Task: estimate the r2SCAN+rVV10 result for RhVS3 (P3, trigonal).
Answer: energy of formation -0.91 eV per atom

Q: What does DFT (r2SCAN) give for Ba2NiRuTe6 (P2/m, monoclinic)?
A: The energy of formation is -0.96 eV per atom.

Task: estimate the DFT (r2SCAN) result for ordered Hg0.5Zn0.5I (I-4m2, tetragonal).
Answer: energy of formation -0.47 eV per atom

Q: What does DFT (r2SCAN) give for HfZr3C2 (Pmn21)?
A: The energy of formation is -0.69 eV per atom.

Task: estimate the r2SCAN+U result for Mg2FeReO6 (R3, rhombohedral).
Answer: energy of formation -2.24 eV per atom

Task: estimate the DFT (r2SCAN) result for CsCl-type CaPd.
Answer: energy of formation -0.66 eV per atom

Task: estimate the r2SCAN+rVV10 result for CoRhZrTe6 (Cm, monoclinic).
Answer: energy of formation -0.45 eV per atom

Task: estimate the DFT (r2SCAN) result for Co2Sn2Ge (P-3m1).
Answer: energy of formation 0.04 eV per atom

Q: What does r2SCAN+rVV10 give for Cu3VS3 (Cmm2, orthorhombic)?
A: The energy of formation is -0.55 eV per atom.

Q: What does DFT (r2SCAN) give for TiTa3N6 (C2/m)?
A: The energy of formation is -1.19 eV per atom.

Q: What does r2SCAN+rVV10 give for BiP2O6F (P21/m)?
A: The energy of formation is -2.26 eV per atom.

Task: estimate the r2SCAN+U result for BaMnF6 (R-3m, rhombohedral).
Answer: energy of formation -3.29 eV per atom

Q: What does r2SCANh give for ZnAl2S4 (P21)?
A: The energy of formation is -1.11 eV per atom.

Q: What does r2SCAN+U give for Ti2WO6 (P2/m, monoclinic)?
A: The energy of formation is -2.85 eV per atom.

Task: estimate the DFT (r2SCAN) result for CsNi3Ag5 (P6/mmm, hexagonal).
Answer: energy of formation 0.39 eV per atom

Task: estimate the r2SCAN+rVV10 result for BiCu4O3 (C2/m, monoclinic) (without spin polarization).
Answer: energy of formation -0.63 eV per atom

Task: estimate the DFT (r2SCAN) result for Ba4Zn3Fe2Si3O16 (P1).
Answer: energy of formation -2.62 eV per atom

Task: estimate the r2SCAN+rVV10 result for Be4SnS4 (P3m1).
Answer: energy of formation -1.07 eV per atom

Q: What does DFT (r2SCAN) give for Li9Ca2AlNF13 (I4/mmm, tetragonal)?
A: The energy of formation is -3.27 eV per atom.

Task: estimate the DFT (r2SCAN) result for TiW2Ni (P42/mmc, tetragonal).
Answer: energy of formation 0.03 eV per atom

Task: estimate the DFT (r2SCAN) result for AlBO3 (P21/c).
Answer: energy of formation -2.92 eV per atom

Task: estimate the r2SCAN+U result for Li6Ni3Fe5CrO15 (P-1, triclinic).
Answer: energy of formation -1.83 eV per atom

Task: estimate the r2SCAN+rVV10 result for Ni2TeS2 (P3).
Answer: energy of formation -0.39 eV per atom

Q: What does r2SCAN+U give for MgMn2F6 (P42/mnm, tetragonal)?
A: The energy of formation is -3.25 eV per atom.

Task: estimate the DFT (r2SCAN) result for BaSn2 (P-3m1, trigonal).
Answer: energy of formation -0.70 eV per atom

Task: estimate the DFT (r2SCAN) result for Zn3GaN3 (P21/c).
Answer: energy of formation -0.17 eV per atom

Task: estimate the r2SCAN+U result for Mn4Fe6O15 (C2/c, monoclinic).
Answer: energy of formation -1.80 eV per atom

Q: What does DFT (r2SCAN) give for BaBiSnF7 (P4mm, tetragonal)?
A: The energy of formation is -2.91 eV per atom.

Q: What does r2SCAN+rVV10 give for Zr3Se5 (C2/m, monoclinic)?
A: The energy of formation is -1.60 eV per atom.

Q: What does DFT (r2SCAN) give for FeNbTe2 (Pmna, orthorhombic)?
A: The energy of formation is -0.35 eV per atom.

Q: What does HSEsol give for Cs2HgPb (Cmcm, orthorhombic)?
A: The energy of formation is -0.27 eV per atom.

Task: estimate the DFT (r2SCAN) result for VSi3C3H2S2 (P3m1, trigonal).
Answer: energy of formation -0.43 eV per atom